PBE predicts that O5VW [P4/nmm] has a ρ_calc of 4.86 g/cc, a formation energy with respect to competing phases of 14 meV/atom and a crystal binding energy relative to isolated atoms of 6.44 eV/atom. r2SCAN+U predicts that Cl6Na3V [P2_1/c] has a ρ_calc of 2.45 g/cc and a formation energy with respect to competing phases of 8 meV/atom. r2SCAN predicts that Ba5Bi2O9Cl2 [R32] has a ρ_calc of 5.49 g/cc, a formation energy with respect to competing phases of 13 meV/atom and a crystal binding energy relative to isolated atoms of 4.66 eV/atom. r2SCAN gives BLiMg2Ni5 [I4mm] a ρ_calc of 5.79 g/cc, a crystal binding energy relative to isolated atoms of 4.03 eV/atom and a total DOS at the Fermi energy of 0.21 per eV per atom. r2SCAN predicts that AuHo3O6 [P-1] has a ρ_calc of 9.83 g/cc and a formation energy with respect to competing phases of -30 meV/atom. r2SCAN predicts that F6IrLiPd [P-31c] has a ρ_calc of 6.44 g/cc, a formation energy with respect to competing phases of 12 meV/atom and a crystal binding energy relative to isolated atoms of 3.90 eV/atom. Experiment gives LiFe(SO4)F (P-1) a density of 3.23 g/cm³ (triclinic). r2SCAN+U predicts that tavorite lithium iron fluorosulfate has a ρ_calc of 3.23 g/cc and a formation energy with respect to competing phases of 9 meV/atom. PBE predicts that Eu2Ir3OsSi4 [P-4m2] has a ρ_calc of 11.33 g/cc, a formation energy with respect to competing phases of -11 meV/atom, a crystal binding energy relative to isolated atoms of 6.14 eV/atom and a total DOS at the Fermi energy of 0.59 per eV per atom. r2SCAN gives B4H4S6 [P1] a ρ_calc of 1.48 g/cc, a formation energy with respect to competing phases of 68 meV/atom and a crystal binding energy relative to isolated atoms of 4.04 eV/atom. r2SCAN gives LuMn6Sn6 [P6/mmm] a ρ_calc of 8.17 g/cc, a formation energy with respect to competing phases of 0 meV/atom, a crystal binding energy relative to isolated atoms of 3.49 eV/atom and a total DOS at the Fermi energy of 0.51 per eV per atom. r2SCAN predicts that CaSiB3 [P4/mbm] has a ρ_calc of 2.61 g/cc, a formation energy with respect to competing phases of 56 meV/atom, a crystal binding energy relative to isolated atoms of 5.47 eV/atom and a total DOS at the Fermi energy of 0.10 per eV per atom. r2SCAN gives Co2Hf3Si3 [Cmcm] a ρ_calc of 10.20 g/cc, a formation energy with respect to competing phases of 10 meV/atom, a crystal binding energy relative to isolated atoms of 6.13 eV/atom and a total DOS at the Fermi energy of 0.50 per eV per atom. PBE gives half-Heusler AlGeLi a ρ_calc of 3.20 g/cc, a formation energy with respect to competing phases of 133 meV/atom and a crystal binding energy relative to isolated atoms of 3.09 eV/atom. r2SCAN+U+rVV10 predicts that F6NbV [I4/mmm] has a ρ_calc of 3.28 g/cc and a formation energy with respect to competing phases of 21 meV/atom. r2SCAN predicts that K3N3Re [Cmcm] has a ρ_calc of 4.22 g/cc, a crystal binding energy relative to isolated atoms of 3.88 eV/atom and a total DOS at the Fermi energy of 0.44 per eV per atom. Experiment gives Pb2OF2 (P42/nmc) a density of 8.16 g/cm³ (single crystal, measured density). r2SCAN+rVV10 predicts that Pb2OF2 [P42/nmc] has a ρ_calc of 8.35 g/cc and a crystal binding energy relative to isolated atoms of 4.23 eV/atom. r2SCAN gives Au3KNa2Se3 [P2_1/m] a ρ_calc of 6.30 g/cc, a formation energy with respect to competing phases of 13 meV/atom and a crystal binding energy relative to isolated atoms of 3.08 eV/atom. r2SCAN predicts that FeSSe [Pca2_1] has a ρ_calc of 6.34 g/cc and a crystal binding energy relative to isolated atoms of 3.75 eV/atom. r2SCAN gives NbCd3 [Pm-3m] a ρ_calc of 9.16 g/cc, a formation energy with respect to competing phases of 105 meV/atom, a crystal binding energy relative to isolated atoms of 2.31 eV/atom and a total DOS at the Fermi energy of 0.40 per eV per atom. r2SCAN+U gives BrCl3VZn [Pmc2_1] a ρ_calc of 3.35 g/cc. r2SCAN+rVV10 gives thallium bismuth sulfide [R-3m] a ρ_calc of 7.41 g/cc, a formation energy with respect to competing phases of -21 meV/atom and a crystal binding energy relative to isolated atoms of 3.26 eV/atom. r2SCAN predicts that InLaMg [P-62m] has a ρ_calc of 5.36 g/cc, a formation energy with respect to competing phases of -48 meV/atom, a crystal binding energy relative to isolated atoms of 3.22 eV/atom and a total DOS at the Fermi energy of 0.14 per eV per atom. r2SCAN predicts that cadmium metaborate [Ama2] has a ρ_calc of 5.32 g/cc and a crystal binding energy relative to isolated atoms of 5.78 eV/atom. r2SCAN predicts that BiRhSc [F-43m] has a ρ_calc of 9.00 g/cc, a formation energy with respect to competing phases of -54 meV/atom, a crystal binding energy relative to isolated atoms of 4.71 eV/atom and a total DOS at the Fermi energy of 0.86 per eV per atom.